Computed values

compound; space group; system; theory; remark; result
P; Pa-3; pressurized to 3 GPa; r²SCAN+D3(BJ); doubtful; near-Fermi-level density of states (DOS, window half-width ≈ 0.4 eV) 0.319 states/eV per atom
Mo2V2S3Te5; P3m1; -; vdW-DF2; -; "near-Fermi-level density of states (DOS, window half-width ≈ 0.4 eV) 0.391 states/eV per atom; spin polarisation near the Fermi level 2.74 %; highest spin moment of any atom 1.049 μB"
AgGe2Te3; C2/m; chemically ordered, C2/m; mBEEF; -; near-Fermi-level density of states (DOS, window half-width ≈ 0.4 eV) 0.400 states/eV per atom
MgCr2Pd9; I4/mmm; -; DFT-PBEsol; not the ground state; "near-Fermi-level density of states (DOS, window half-width ≈ 0.4 eV) 1.161 states/eV per atom; spin polarisation near the Fermi level 37.05 %; highest spin moment of any atom 2.746 μB"
Lu3Si; Pm-3m; -; DFT-PBEsol; -; near-Fermi-level density of states (DOS, window half-width ≈ 0.4 eV) 0.943 states/eV per atom
MnZn12; Im-3; with the lattice vectors of MnAl12; OFR2; -; "near-Fermi-level density of states (DOS, window half-width ≈ 0.4 eV) 0.399 states/eV per atom; spin polarisation near the Fermi level -10.53 %; highest spin moment of any atom 3.358 μB"
Ni2Ge3Si; Aem2; -; MS-B86bl; -; near-Fermi-level density of states (DOS, window half-width ≈ 0.4 eV) 0.348 states/eV per atom
MoAs; Cmcm; -; mBEEF; -; near-Fermi-level density of states (DOS, window half-width ≈ 0.4 eV) 0.640 states/eV per atom
HfTiZr2O2; P1; pressurized to 3 GPa; DFT-PBEsol; -; near-Fermi-level density of states (DOS, window half-width ≈ 0.4 eV) 0.400 states/eV per atom
MnPd4; P-1; -; DFT (LDA); -; "near-Fermi-level density of states (DOS, window half-width ≈ 0.4 eV) 1.124 states/eV per atom; highest spin moment of any atom 3.811 μB"
Li7Nb12O24; P-1; -; DFT (r2SCAN); -; near-Fermi-level density of states (DOS, window half-width ≈ 0.4 eV) 0.365 states/eV per atom
ZrMoSe2Te2; P-3m1; on the lattice of HfZrSe2Te2; hybrid DFT (HSE06); -; near-Fermi-level density of states (DOS, window half-width ≈ 0.4 eV) 0.361 states/eV per atom
Fe2Ni9Pb; P4/mmm; -; HISS; -; "near-Fermi-level density of states (DOS, window half-width ≈ 0.4 eV) 0.222 states/eV per atom; spin polarisation near the Fermi level 11.60 %; highest spin moment of any atom 3.624 μB"
MnWCr4; Pmma; -; DFT (r2SCAN); -; "near-Fermi-level density of states (DOS, window half-width ≈ 0.4 eV) 0.775 states/eV per atom; spin polarisation near the Fermi level -1.65 %; highest spin moment of any atom 3.337 μB"
AlB2-type MnB2; -; applied [1-100]–[0001] shear of +2.25%; HISS; -; near-Fermi-level density of states (DOS, window half-width ≈ 0.4 eV) 0.066 states/eV per atom
Nb2WReS8; Pmm2; Pmm2 atomic arrangement with 0% mixed pairs; GFN1-xTB (tight binding); -; near-Fermi-level density of states (DOS, window half-width ≈ 0.4 eV) 0.627 states/eV per atom
V4Rh4As3P; Pm; with the lattice vectors of Nb4Rh4As3P; DFT-PBEsol; -; "near-Fermi-level density of states (DOS, window half-width ≈ 0.4 eV) 0.805 states/eV per atom; spin polarisation near the Fermi level 35.47 %; highest spin moment of any atom 0.979 μB"
CoAgCu6; Pmm2; -; DFT (r2SCAN); -; "near-Fermi-level density of states (DOS, window half-width ≈ 0.4 eV) 0.397 states/eV per atom; highest spin moment of any atom 1.995 μB"
Au9CuNi2; Cmmm; on the lattice of Au9CuAg2; hybrid DFT (HSE06); -; near-Fermi-level density of states (DOS, window half-width ≈ 0.4 eV) 0.363 states/eV per atom
AlB2As3; P6_3mc; with the lattice vectors of AlB2P3; r²SCAN+D4; -; near-Fermi-level density of states (DOS, window half-width ≈ 0.4 eV) 0.103 states/eV per atom
Ti6Nb3FeRu2; Cmmm; ε = -4.5% along [100], all other strain components zero; DFT-PBEsol; -; "near-Fermi-level density of states (DOS, window half-width ≈ 0.4 eV) 0.799 states/eV per atom; strain energy per atom 26.25 meV per atom; tension-positive uniaxial stress -12.65 GPa"
ZrIrAs; P4/nmm; -; DFT-PBEsol; -; "near-Fermi-level density of states (DOS, window half-width ≈ 0.4 eV) 0.628 states/eV per atom; total energy with respect to the F-43m-ordered phase 426.9 meV per atom"
TaMnIr2; Pmmm; (001) plane strained biaxially by +0.75%; DFT-PBEsol; not the ground state; "near-Fermi-level density of states (DOS, window half-width ≈ 0.4 eV) 0.830 states/eV per atom; highest spin moment of any atom 2.030 μB; strain energy per atom 2.201 meV per atom; mean biaxial stress (tension positive) 3.411 GPa"
Au4In3Sn3; P2/c; -; DFT-PBEsol; -; near-Fermi-level density of states (DOS, window half-width ≈ 0.4 eV) 0.396 states/eV per atom